DFT results

We ran DFT-PBEsol on In₄Al₃AsSb₆ (Cm) and found that its a-axis lattice constant is 19.33 Å, its lattice parameter b is 4.449 Å and its c is 10.90 Å.

When O substituting for F in PdNF (P-1) (1 in 12) is calculated with DFT-r2SCAN, the density of states within about 0.4 eV of the Fermi energy is 0.290 states/eV per atom.

We ran PET-OMat-S (machine-learned potential) on NiCuAl2 (Fm-3m) and found that its lowest zone-centre optic mode frequency (negative when imaginary) is 142.8 cm⁻¹.

When tetragonal perovskite SrNbO₃ (I4/mcm) is calculated with DFT-r2SCAN, the a-axis lattice constant is 5.683 Å and the c is 8.109 Å.

When RbMnO₂ (P-1) is calculated with r2SCAN+rVV10 (remark: not the ground state), the maximum atom-resolved spin moment is 3.337 μ_B.

We ran GAM on a neutral O vacancy in FeAs2O (Pmc21) (32-atom cell) and found that its net magnetic moment of the simulation cell (spin only) is 0.001 μ_B and its maximum atom-resolved spin moment is 3.371 μ_B.

When the (10-10) facet of EuHgPb (P6₃mc) (film thickness 12.9 Å) is calculated with DFT-HSE06, the calculated electronic band gap is 0.00 eV.

We ran vdW-DF3-opt2 on a neutral Ag-on-Te antisite (site 1 of 2) in La5AgTe8 (I-4) (28-atom cell, from the pure elements) (remark: doubtful: it includes the strain energy of another functional's geometry) and found that its formation enthalpy is 2.41 eV.

We ran TM on a substitutional Rh impurity at the Zn site in stannite copper zinc tin sulphide (sublattice concentration 1/4) and found that its calculated energy separation between the highest filled and lowest empty states is 0.000 eV.

When the (100) facet of Zr₂TiSi₂ (P4/mbm) (film thickness 10.2 Å) is calculated with DFT (LDA) (remark: doubtful: it includes the strain energy of another functional's geometry), the specific surface energy is 2.65 J/m^2.

When a substitutional Sr impurity at the La site in LaPtAuAl₅ (Imm2) (sublattice concentration 1/4) is calculated with DFT-r2SCAN, the density of states within about 0.4 eV of the Fermi energy is 0.276 states/eV per atom.

We ran r2SCAN+D3(BJ) on a neutral S vacancy defect (site 1 of 4) in Sn₃PtS₄Se₄ (Pm) (24 atoms per supercell, pure elements as reference) and found that its formation enthalpy is 1.83 eV.

When the (001) facet of α-gadolinium(III) sulfide (film thickness 15.1 Å) is calculated with HSE12 (remark: doubtful: it includes the strain energy of another functional's geometry), the specific surface energy is 1.16 J/m^2.

When the (001) surface of CoNi4 (I4/m) (3.5 Å film) is calculated with r2SCAN+rVV10, the total magnetic moment per atom is 1.01 μB per atom.

When a substitutional Ga impurity at the Sn site (site 2 of 4) in Sn₄Si₃Ge₅ (Cm) (doped with 6.25% gallium) is calculated with BEEF-vdW, the density of states within about 0.4 eV of the Fermi energy is 0.106 states/eV per atom.

We ran DFT-r2SCAN on MoAl (Fd-3m) and found that its calculated electronic band gap is 0.00 eV.